Task: estimate the LDA on r2SCAN+rVV10 geometries result for an unsupported 4-cation-layer (001) slab cleaved from ferroelectric o-HfO<sub>2</sub> (Pca21) (polar axis ∥ c, H<sub>2</sub>O adsorbed on both sides (2 per side per 26 Å² cell), the positive side losing 1 H⁺ per cell to the negative side) (remark: not checked against measurements).
Answer: E<sub>surf</sub> (mean of both faces, relative to the crystal and free H2O at 0 K) -0.62 J/m2, excess energy over the bulk monoclinic (P21/c) polymorph and free H<sub>2</sub>O molecules at 0 K -206.7 meV per cation and bulk energy difference ΔE, parent phase minus monoclinic (P21/c) phase 48.6 meV per cation

Q: What does r2SCAN on r2SCAN+rVV10 geometries give for an M-phase (P21/c) Hf<sub>0.5</sub>Zr<sub>0.5</sub>O<sub>2</sub> (110) film with 6 layers of metal ions and vacuum on both sides (layered order with Hf and Zr each on every other plane, no surface passivation) (remark: not checked against measurements)?
A: The E<sub>surf</sub> (mean of both faces) is 1.56 J/m2, the energy measured from that of the bulk P21/c monoclinic structure is 621.8 meV per cation, the bulk energy difference ΔE, parent phase minus monoclinic (P21/c) phase is 0.3 meV per cation and the magnitude of the vacuum-level offset between the two faces is 0.02 eV.

Task: estimate the r2SCAN on r2SCAN+rVV10 geometries result for a freestanding ZrO<sub>2</sub> membrane with (101) faces and 5 cation layers, derived from the tetragonal P42/nmc polymorph (indexed using lattice constants 3.6 × 3.6 × 5.2 Å, double-sided O adsorption as peroxo species, +1 O per face per lateral cell of 45 Å²) (remark: not checked against measurements).
Answer: E<sub>surf</sub> (mean of both faces, relative to the crystal and free O2 at 0 K) 1.25 J/m2, excess energy over the bulk monoclinic (P21/c) polymorph and free O<sub>2</sub> molecules at 0 K 433.1 meV per cation, bulk energy difference ΔE, parent phase minus monoclinic (P21/c) phase 79.8 meV per cation, energy to add oxygen from O<sub>2</sub> to the adsorbate-free film as peroxide, per added atom (negative if downhill) 0.017 eV and magnitude of the vacuum-level offset between the two faces 0.00 eV